crystal	theory	remark	result
Fm-3m Xe(110) on R-3m SrCN2(11-20), fit 2	r2SCAN+rVV10	-	work of separation 0.148 J/m²; shortest distance across 3.54 Å; interface dipole -0.126 eV
Co2FeAl (110)/CaF2 (110), coincidence cell 2	r2SCAN+rVV10	this method failed a lab check: work of separation	work of separation 0.853 J/m²
cubic ZnS (110)/Te2O5 (001)	r2SCAN+rVV10	-	work of separation 0.819 J/m²; shortest distance across 1.98 Å; interface dipole 0.531 eV
TiO2 (101) [I41/amd]/CuAlS2 (110)	r2SCAN+rVV10	-	work of separation 1.21 J/m²; shortest distance across 1.77 Å; interface dipole -0.400 eV